Computed values

Calculations on interstitial-type O defect near the boundary of non-crystalline HfO2 on non-crystalline InGa3Zn2O8 (0.4 Å into the amorphous InGa3Zn2O8 from interface 2, bonded to 1 Ga + 1 Hf + 1 O at charge 0, bonded to 1 Ga + 2 Hf + 1 Zn at charge -2) with hybrid DFT (HSE06) (remark: one site in one model; a metastable level; this method missed its lab check) yield a transition level above valence band of amorphous InGa3Zn2O8 (-1/-2) of 1.59 eV, a transition level below conduction band of amorphous InGa3Zn2O8 (-1/-2) of 1.27 eV, a transition level above valence band of amorphous HfO2 (-1/-2) of 1.52 eV and a transition level below conduction band of amorphous HfO2 (-1/-2) of 4.04 eV.